DFT results

Task: estimate the r²SCAN result for AlBa2Ge2 in C2/m.
Answer: density 4.76 g/cm^3, signed distance to the hull of all other phases (positive above) 32 meV atom⁻¹, E_coh 3.68 eV per atom and N(EF) 0.21 per eV per atom

Task: estimate the r²SCAN result for Ir3O8Sr2 in R-3m.
Answer: density 7.99 g/cm^3, signed distance to the hull of all other phases (positive above) 46 meV atom⁻¹, E_coh 5.26 eV per atom and N(EF) 0.38 per eV per atom

Task: estimate the r²SCAN result for Nb6RbS8 in P-3.
Answer: density 5.34 g/cm^3, signed distance to the hull of all other phases (positive above) -67 meV atom⁻¹, E_coh 5.54 eV per atom and N(EF) 0.14 per eV per atom

Task: estimate the r²SCAN+rVV10 result for Ag2CdSiO4 in I-4.
Answer: density 6.67 g/cm^3, signed distance to the hull of all other phases (positive above) 70 meV atom⁻¹ and E_coh 4.46 eV per atom